transition-state theory on rev-vdW-DF2//r2SCAN+rVV10 predicts that H2O adsorbed on a full inhibitor layer of butanethiol (bound by BuSH + OH* → C4H9S* + H2O; 5.6 per nm²) on Cu2O(100) with 5.6 bridging OH per nm² (a model of copper's native oxide) (1.43 nm² cell) (remark: r2SCAN+rVV10 missed its lab check on layers' densities and losses) has a Arrhenius activation energy of molecular desorption (250 °C) of 0.01 eV, a log10 of the rate constant of molecular desorption in s⁻¹ (250 °C) of 13.0, a log10 of the rate constant of molecular desorption in s⁻¹ (350 °C) of 13.0 and a log10 of the rate constant of molecular desorption in s⁻¹ (450 °C) of 13.0. transition-state theory on r2SCAN+rVV10 gives MoOF4 adsorbed on a full inhibitor layer of acetic acid (bound by AcOH + OH* → C2H3O2* + H2O; 5.4 per nm²), less one molecule per cell, on amorphous Al2O3 surface with an OH density of 7.2 nm⁻² (1.11 nm² cell) (remark: not checked against measurements; a better pose may have been missed; one patch of a glass that a learned potential made; the reference layer relaxed to a lower form; the slab has a lower form; with estimated vibrations) a Arrhenius activation energy of molecular desorption (400 °C) of 1.00 eV, a log10 of the prefactor of molecular desorption in s⁻¹ (400 °C) of 18.0, a log10 of the rate constant of molecular desorption in s⁻¹ (250 °C) of 8.3, a log10 of the rate constant of molecular desorption in s⁻¹ (400 °C) of 10.5 and a log10 of the rate constant of molecular desorption in s⁻¹ (550 °C) of 11.8. transition-state theory on optB88-vdW//r2SCAN+rVV10 gives CF3C2H4SH adsorbed on amorphous HfO2 surface with an OH density of 6.7 nm⁻² (1.19 nm² cell) (remark: not checked against measurements; one patch of a glass that a learned potential made) a Arrhenius activation energy of molecular desorption (250 °C) of 1.07 eV, a log10 of the rate constant of molecular desorption in s⁻¹ (150 °C) of 6.0, a log10 of the rate constant of molecular desorption in s⁻¹ (250 °C) of 8.4, a log10 of the rate constant of molecular desorption in s⁻¹ (350 °C) of 10.0 and a log10 of the rate constant of molecular desorption in s⁻¹ (450 °C) of 11.2. transition-state theory on rev-vdW-DF2//r2SCAN+rVV10 predicts that MoCl5 adsorbed on a full inhibitor layer of 1,2,4-triazole (bound by triazole → C2H2N3* + ½ H2; 5.6 per nm²), less one molecule per cell, on clean TiN(100) surface (1.78 nm² cell) (remark: not checked against measurements; with estimated vibrations) has a Arrhenius activation energy of molecular desorption (400 °C) of 1.26 eV, a log10 of the rate constant of molecular desorption in s⁻¹ (250 °C) of 7.1, a log10 of the rate constant of molecular desorption in s⁻¹ (400 °C) of 9.9 and a log10 of the rate constant of molecular desorption in s⁻¹ (550 °C) of 11.6. transition-state theory on optB88-vdW//r2SCAN+rVV10 gives tetrakis(dimethylamido)hafnium adsorbed on a full inhibitor layer of acetylacetone (enol) (bound by Hacac + OH* → C5H7O2* + H2O; 2.0 per nm²) on amorphous TiO2 surface with an OH density of 4.1 nm⁻² (1.46 nm² cell) (remark: not checked against measurements; one patch of a glass that a learned potential made; with estimated vibrations) a Arrhenius activation energy of molecular desorption (250 °C) of 1.28 eV, a log10 of the rate constant of molecular desorption in s⁻¹ (150 °C) of 8.6 and a log10 of the rate constant of molecular desorption in s⁻¹ (250 °C) of 11.6. transition-state theory on optB88-vdW//r2SCAN+rVV10 predicts that N,N-dimethylaniline adsorbed on amorphous SiO2 surface with an OH density of 4.1 nm⁻² (1.45 nm² cell) (remark: not checked against measurements; one patch of a glass that a learned potential made; the slab has a lower form) has a Arrhenius activation energy of molecular desorption (250 °C) of 1.21 eV, a log10 of the rate constant of molecular desorption in s⁻¹ (150 °C) of 3.2, a log10 of the rate constant of molecular desorption in s⁻¹ (250 °C) of 6.0, a log10 of the rate constant of molecular desorption in s⁻¹ (350 °C) of 7.8 and a log10 of the rate constant of molecular desorption in s⁻¹ (450 °C) of 9.1. transition-state theory on r2SCAN+rVV10 gives hexafluoroacetylacetone (enol) adsorbed on clean (111) facet of Cu (0.88 nm² cell) a Arrhenius activation energy of molecular desorption (250 °C) of 0.78 eV, a log10 of the prefactor of molecular desorption in s⁻¹ (250 °C) of 18.2, a log10 of the rate constant of molecular desorption in s⁻¹ (150 °C) of 8.9, a log10 of the rate constant of molecular desorption in s⁻¹ (250 °C) of 10.7, a log10 of the rate constant of molecular desorption in s⁻¹ (350 °C) of 11.9 and a log10 of the rate constant of molecular desorption in s⁻¹ (450 °C) of 12.7. transition-state theory on rev-vdW-DF2//r2SCAN+rVV10 gives MoO2Cl2 adsorbed on a full inhibitor layer of butanethiol (bound by BuSH + OH* → C4H9S* + H2O; 3.1 per nm²), less one molecule per cell, on amorphous Ta2O5 surface with an OH density of 4.7 nm⁻² (1.27 nm² cell) (remark: not checked against measurements; one patch of a glass that a learned potential made; the slab has a lower form; with estimated vibrations) a Arrhenius activation energy of molecular desorption (400 °C) of 0.72 eV, a log10 of the rate constant of molecular desorption in s⁻¹ (250 °C) of 10.6, a log10 of the rate constant of molecular desorption in s⁻¹ (400 °C) of 12.1 and a log10 of the rate constant of molecular desorption in s⁻¹ (550 °C) of 13.1. transition-state theory on r2SCAN+rVV10 gives (diisopropylamino)silane adsorbed on clean (110) facet of W (1.13 nm² cell) a Arrhenius activation energy of molecular desorption (250 °C) of 3.68 eV, a log10 of the prefactor of molecular desorption in s⁻¹ (250 °C) of 19.0, a log10 of the rate constant of molecular desorption in s⁻¹ (150 °C) of -24.8, a log10 of the rate constant of molecular desorption in s⁻¹ (250 °C) of -16.4, a log10 of the rate constant of molecular desorption in s⁻¹ (350 °C) of -10.8 and a log10 of the rate constant of molecular desorption in s⁻¹ (450 °C) of -6.7. transition-state theory on ωB97M-V//r2SCAN+rVV10 predicts that bis(tert-butylimido)bis(dimethylamido)molybdenum adsorbed on a full inhibitor layer of acetylacetone (enol) (bound by Hacac + NH2* → C5H7O2* + NH3; 3.4 per nm²), less one molecule per cell, on amorphous Si3N4 surface with 4.3 NH2 nm⁻² and 4.3 NH nm⁻² (1.16 nm² cell) (remark: not checked against measurements; crowded by its periodic images; one patch of a glass that a learned potential made; the slab has a lower form; with estimated vibrations) has a Arrhenius activation energy of molecular desorption (250 °C) of 0.89 eV, a log10 of the rate constant of molecular desorption in s⁻¹ (150 °C) of 9.1, a log10 of the rate constant of molecular desorption in s⁻¹ (250 °C) of 11.1 and a log10 of the rate constant of molecular desorption in s⁻¹ (350 °C) of 12.5. transition-state theory on optB88-vdW//r2SCAN+rVV10 gives tricarbonyl(trimethylenemethane)ruthenium adsorbed on a full inhibitor layer of benzotriazole (bound by benzotriazole → C6H5N3*; 1.9 per nm²), less one molecule per cell, on clean (0001) facet of Ru (1.57 nm² cell) (remark: not checked against measurements; with estimated vibrations) a Arrhenius activation energy of molecular desorption (250 °C) of 2.85 eV, a log10 of the rate constant of molecular desorption in s⁻¹ (150 °C) of -15.8, a log10 of the rate constant of molecular desorption in s⁻¹ (250 °C) of -9.2 and a log10 of the rate constant of molecular desorption in s⁻¹ (350 °C) of -4.9. transition-state theory on optB88-vdW//r2SCAN+rVV10 gives acetic acid adsorbed on bare C54-TiSi2(001) (1.57 nm² cell) (remark: not checked against measurements; includes a rearrangement of the surface; the slab has a lower form) a Arrhenius activation energy of molecular desorption (250 °C) of 2.04 eV, a log10 of the rate constant of molecular desorption in s⁻¹ (150 °C) of -4.6, a log10 of the rate constant of molecular desorption in s⁻¹ (250 °C) of 0.1, a log10 of the rate constant of molecular desorption in s⁻¹ (350 °C) of 3.3 and a log10 of the rate constant of molecular desorption in s⁻¹ (450 °C) of 5.5.